orthorhombic beta-lithium aluminate, elements: metals by r²SCAN -> lowest antisite pair formation energy 2.57 eV
Bi4SiSe7 (P-3m1) by G₀W₀@r2SCAN (with r2SCAN's spin-orbit coupling added) -> calculated min. direct gap (G0W0, incl. SOC) 0.33 eV, calculated difference between the direct and fundamental band gaps (G0W0+SOC) 0.00 eV
orthorhombic SnThGe (Cmcm, orthorhombic) by r2SCAN+rVV10 -> elastic shear modulus 51 GPa, elastic modulus (E) 128 GPa
cubic silicon (Ia3̄, cubic) by r²SCAN -> elastic shear modulus 74 GPa, elastic modulus (E) 175 GPa; vs measured: Si (Fd-3m): shear modulus = 66.5 GPa, Young's modulus = 162 GPa
Rh3Te8 (R-3), (10-11) surface by RPBE -> RPBE ΔE_ads(*H) -0.17 eV, RPBE ΔE_ads(*O) 1.69 eV, RPBE adsorption energy of H relative to that of O -1.86 eV
tetragonal CoFe₄SiB₂ (I4/mcm, tetragonal), (001) face by RPBE -> RPBE ΔE_ads(*H) -0.29 eV, RPBE ΔE_ads(*S) -2.11 eV, RPBE adsorption energy of H relative to that of S 1.82 eV
orthorhombic Zr₂HfN₃ (Immm, orthorhombic) by r²SCAN -> D_calc 9.37 g cm⁻³, energy relative to competing phases 40 meV per atom, cohesive energy (E_coh) 7.28 eV per atom, DOS(EF) 0.31 per eV per atom
Sb2Te3 (R-3m) by the study of doping limits (r2SCAN+rVV10, against HSE06's band edges) -> p-type doping limit above the VBM -0.54 eV, n-type doping limit below the CBM 0.21 eV
tetragonal CoCs₂SiO₄ (I4̄, tetragonal) by r2SCAN+U -> total magnetic moment per atom 0.00 μB per atom
Nb36PtGa17C18 (P-6m2) by r²SCAN -> atomic volume 14.5 Å3/atom
trigonal SnHf₅Sr₂₄O₃₆ (P3̄, trigonal) by r²SCAN -> total magnetic moment per atom 0.00 μB per atom
rhombohedral ordered ErTe₀.₅S₀.₅ (R3m, rhombohedral) by r2SCAN+rVV10 -> incompressibility 89 GPa
Fe4CoAl2 (R-3m), (01-18) surface by r²SCAN -> work function φ 4.23 eV
monoclinic ZnCu₂SiTe₂S₂ (C2, monoclinic), substitutional thallium impurity at the zinc site (Tl_Zn) by r2SCAN, against HSE06's band edges -> donor level below the CBM 1.03 eV, acceptor ionization energy ΔEA from the valence band edge 0.93 eV, ionisation energy of the defect's deepest level with respect to the closer band edge 0.85 eV, defect emission peak energy 0.69 eV, classical barrier for nonradiative carrier capture 0.49 eV
orthorhombic AlFe₁₄Mn (Cmmm, orthorhombic), (100) face by r²SCAN -> surface energy 2.23 J/m2
SrSbSe2F (P4/nmm), interstitial Be by the study of a defect (r2SCAN+rVV10, against HSE06's band edges) -> defect formation enthalpy at mid-gap EF under the growth conditions most favourable to the defect 0.93 eV, midgap interstitial formation energy E_form relative to the elemental phase -1.45 eV
wurtzite-stannite MgCu₂SiS₄, (010) face by r2SCAN+rVV10 -> surface energy 0.41 J/m2
orthorhombic ScCa₂O₃ (Immm, orthorhombic), silicon interstitial (Siᵢ) by r²SCAN (remark: with the framework broken) -> binding energy of an extra silicon atom to the host lattice -4.08 eV
Cd2SiO4 (Pnma) by HSE -> calculated Eg (direct) 3.35 eV
monoclinic ytterbium disilicate (C2/m, monoclinic) by r²SCAN (remark: the magnetic order is undecided) -> total magnetic moment per atom 0.00 μB per atom
rhombohedral Ti₃₂C₁₆ON₁₆ (R3m, rhombohedral), NM calculation by r²SCAN -> D_calc 5.11 g cm⁻³, cohesive energy (E_coh) 6.85 eV per atom, DOS(EF) 0.265 per eV per atom
Hf5Si4 (P41212), interstitial P by r²SCAN -> binding energy of an extra phosphorus atom to the host lattice -0.59 eV, ΔV on adding one P atom 16.9 Å^3, difference in total cell magnetic moment (with minus without one interstitial P atom) 0.00 μ_B
hexagonal ZnCo₂Ce (P6₃/mmc, hexagonal) by r²SCAN -> D_calc 8.50 g cm⁻³, energy relative to competing phases 102 meV per atom, cohesive energy (E_coh) 3.85 eV per atom, DOS(EF) 1.07 per eV per atom
BiZrO4 (P-1) by an optimally tuned hybrid (PBE-based) -> tuned short-range Hartree–Fock exchange fraction 22.9 %, Wannier function spread (tuning orbital) 1.11 Å²